Calculated properties

Q: What does rev-vdW-DF2 give for the band of the Si-H stretch of SiH3 bonded to O (the higher in wavenumber of 2 such; 2 modes per cell) at the reacting site after the step O-H* + SiH3(NiPr2) → O-SiH3* + HNiPr2 on SiO₂ (amorphous, surface OH: 4.1 nm⁻²) (supercell cross-section 1.5 nm²) (remark: one small patch, and a learned potential made the glass; the product may have lower forms)?
A: The mean length of the stretching bonds is 1.487 Å.

Task: estimate the r²SCAN result for hydrogen interstitial (H_i) in a-InGaZnO₄ quenched at a rate of 270 K/ps (total charge -1, r(Ga–H) = 1.57 Å, r(H···O) = 2.37 Å to the nearest O) (remark: a learned potential made the glass; this method's wavenumbers just missed their lab check).
Answer: highest harmonic wavenumber of H 1901 cm-1 and Bader charge of H -0.46 e

Q: What does RPBE at r2SCAN's lattice give for the O_Si defect in silicon-I (charge +1, C2v symmetry, local vibrational mode: the 2nd highest of 2)?
A: The harmonic wavenumber (64-site cell, one k-point) is 527 cm-1.

Q: What does RPBE give for WSi₂ (C11b), (113)[11̄0] symmetric tilt grain boundary (remark: not checked against measurements)?
A: The grain boundary energy is 1.875 J/m².

Task: estimate the RPBE on rescaled r2SCAN geometries result for cleavage through a sheet of Hf on Al sites in the (111) plane of Al (space group Fm-3m) (3.63 Hf per nm² or 1 per 4 primitive cells of the plane, neutral cell, cut between atomic planes 2.30 Å apart) (remark: the same calculation in r2SCAN missed its lab check).
Answer: change in the relaxed work of separation per Hf atom (its segregation energy from the crystal to the new surface, negative if it embrittles) 0.32 eV and relative change in the relaxed work of separation (from the pure crystal's) 11.9 %

Task: estimate the rev-vdW-DF2 with spin-orbit coupling result for 2L WSe₂ (3R, AbA/BcB) (stacking listed bottom to top, anions in uppercase, symmetric dual-gate doping, electronic temperature 300 K, fixed atomic positions) (remark: not checked against measurements; rough if the carriers fill a light pocket).
Answer: Fermi level minus the valence band maximum with 3×10¹³ holes per cm² -79 meV, Fermi level minus the valence band maximum with 1×10¹³ holes per cm² -32 meV, Fermi level minus the valence band maximum with 0.3×10¹³ holes per cm² 7 meV, Fermi level minus the conduction band minimum with 0.3×10¹³ electrons per cm² -44 meV, Fermi level minus the conduction band minimum with 1×10¹³ electrons per cm² -7 meV and Fermi level minus the conduction band minimum with 3×10¹³ electrons per cm² 37 meV

Q: What does HSE06 on r2SCAN geometries give for an In atom (bonded to 6 O; 3.99 Å from the defect) at interstitial H (charge -1; as a hydroxyl; nearest metals In at 2.6 Å, In at 2.7 Å, In at 2.8 Å, In at 2.9 Å and In at 3.0 Å) in In₂O₃ in the amorphous phase (remark: such values missed their lab check, which had only other elements; a learned potential made the glass; metals trap two of the electrons, and in HSE06 such forms are almost never as stable as charge +1; includes a lasting rearrangement of the glass)?
A: The quadrupole coupling C_Q of ¹¹⁵In is -202 MHz.

Q: What does r2SCAN+rVV10 give for a freestanding ZrO₂ membrane with (010) faces and 12 cation layers, derived from the polar oIII polymorph (Pca2_1) (bare slab, polar direction along c) (remark: not checked against measurements; the k-mesh can miss a band edge)?
A: The ionisation energy (mean of both faces) is 7.38 eV, the electron affinity (mean of both faces) is 3.26 eV and the theoretical band gap (counting any surface states) is 4.12 eV.